Calculated properties

Task: estimate the PBEsol ΔSCF on r2SCAN+rVV10 geometries result for a surface Hf atom (bonded to 6 O, and to N of the adsorbate; 1.0 Å below the adsorbate-free surface's top heavy atom) beside reacted Hf(NMe2)4 (turned into C8H25HfN4 (with H from the slab, on Hf and O)) on hydroxylated monoclinic HfO2(001), with 7.6 bridging OH per nm² (coverage 0.95 per nm²) (remark: its lab check passed, but had no case like this; its calibration, in a metal, may not carry over; other products may be lower; less sure for a transition metal in a compound).
Answer: Hf 4f7/2 binding energy (referenced to the vacuum level of the adsorbate-free surface, calibrated to one measured line) 21.03 eV

Q: What does HSE06 ΔSCF on r2SCAN+rVV10 geometries give for a Hf atom (in C6H17HfN2O; bonded to O and 2 N, and to 2 O of the surface) of the adsorbed product of the step O-Hf(NEtMe)3* + H2O → O-Hf(NEtMe)2(OH)* + HNEtMe (earlier: Hf(NEtMe)4 binds at O-H and loses NEtMe as HNEtMe) on α-cristobalite SiO$_{2}$(101) surface with 4.9 single silanol groups per nm² (coverage 0.61 per nm²) (remark: its lab check passed, but had no case like this; its calibration, in a metal, may not carry over; the product may have lower forms; less sure for a transition metal in a compound)?
A: The Hf 4f7/2 binding energy (referenced to the vacuum level of the adsorbate-free surface, calibrated to one measured line) is 21.16 eV.

Q: What does HSE06 ΔSCF on r2SCAN+rVV10 geometries give for a Hf atom (bonded to 4 O, and to N of the surface) of intact adsorbed Hf(OMe)4 on NH$_{2}$/NH-terminated β-Si$_{3}$N$_{4}$(0001) with 6.0 NH$_{2}$ nm⁻² and 6.0 NH nm⁻² (coverage 0.67 per nm²) (remark: its lab check passed, but had no case like this; its calibration, in a metal, may not carry over; less sure for a transition metal in a compound)?
A: The Hf 4f7/2 binding energy (referenced to the vacuum level of the adsorbate-free surface, calibrated to one measured line) is 20.18 eV.

Q: What does HSE06 ΔSCF on r2SCAN+rVV10 geometries give for a Hf atom (in Cl3Hf; bonded to 3 Cl, and to Si of the surface) of the adsorbed product of the step Si-H* + HfCl4 → Si-HfCl3* + HCl on (2×1)-reconstructed Si$_{0.5}$Ge$_{0.5}$(100) with each dimer atom capped by a single H (coverage 0.82 per nm²) (remark: its lab check passed, but had no case like this; one random arrangement of the alloy; its calibration, in a metal, may not carry over; the product may have lower forms; less sure, as electrons probably drifted into a level that the hole pulls down; less sure for a transition metal in a compound)?
A: The Hf 4f7/2 binding energy (referenced to the vacuum level of the adsorbate-free surface, calibrated to one measured line) is 21.52 eV.

Q: What does PBEsol ΔSCF on r2SCAN+rVV10 geometries give for a Hf atom (in C9H24HfN3; bonded to 3 N, and to O of the surface) of the adsorbed product of the step O-H* + Hf(NEtMe)4 → O-Hf(NEtMe)3* + HNEtMe on OH/H-terminated Si(100)-(2×1) (one of each per dimer, all OH on the same side of the dimer row) (coverage 0.85 per nm²) (remark: its lab check passed, but had no case like this; its calibration, in a metal, may not carry over; the product may have lower forms; less sure, as electrons probably drifted into a level that the hole pulls down; less sure for a transition metal in a compound)?
A: The Hf 4f7/2 binding energy (referenced to the vacuum level of the adsorbate-free surface, calibrated to one measured line) is 19.75 eV.

Task: estimate the r2SCAN ΔSCF on r2SCAN+rVV10 geometries result for a Hf atom (in C6H18HfN3; bonded to 3 N, and to O of the surface) of the adsorbed product of the step O-H* + Hf(NMe2)4 → O-Hf(NMe2)3* + HNMe2 on O-terminated TiN(111) (1 ML of O on the sites of the next N layer, with H on one third of the O atoms) (coverage 1.08 per nm²) (remark: its lab check passed, but had no case like this; an idealized termination; its calibration, in a metal, may not carry over; the product may have lower forms; the hole is probably overscreened in this small cell; less sure for a transition metal in a compound).
Answer: Fermi-referenced Hf 4f7/2 XPS binding energy calibrated to a single measured peak 16.07 eV

Task: estimate the r2SCAN ΔSCF on r2SCAN+rVV10 geometries result for a Hf atom (in Cl3Hf; bonded to 3 Cl, and to 2 O of the surface) of the adsorbed product of the step O-H* + HfCl4 → O-HfCl3* + HCl on GaAs(110) with one OH on each surface Ga atom and one H on each surface As atom (coverage 0.74 per nm²) (remark: its lab check passed, but had no case like this; the surface is metastable, as it has a lower form; its calibration, in a metal, may not carry over; the product may have lower forms; less sure for a transition metal in a compound).
Answer: Hf 4f7/2 binding energy (referenced to the vacuum level of the adsorbate-free surface, calibrated to one measured line) 21.36 eV

Q: What does HSE06 ΔSCF on r2SCAN+rVV10 geometries give for a Hf atom (bonded to 4 Cl, and to 2 O of the surface) of intact adsorbed HfCl4 on bare monoclinic ZrO2(-111) (coverage 0.75 per nm²) (remark: its lab check passed, but had no case like this; partly dissociated, with a bond stretched by over 18%; its calibration, in a metal, may not carry over; less sure for a transition metal in a compound)?
A: The Hf 4f7/2 binding energy (referenced to the vacuum level of the adsorbate-free surface, calibrated to one measured line) is 22.14 eV.

Q: What does r2SCAN ΔSCF on r2SCAN+rVV10 geometries give for a Hf atom (in C4H12HfN2; bonded to 2 N, and to 3 O of the surface) of the adsorbed product of the step Hf(NMe2)3* → Hf(NMe2)2* + NMe2* (earlier: Hf(NMe2)4 dissociates at its bond to NMe2) on clean wz-ZnO(10-10) surface (coverage 0.75 per nm²) (remark: its lab check passed, but had no case like this; its calibration, in a metal, may not carry over; the product may have lower forms; less sure for a transition metal in a compound)?
A: The Hf 4f7/2 binding energy (referenced to the vacuum level of the adsorbate-free surface, calibrated to one measured line) is 21.56 eV.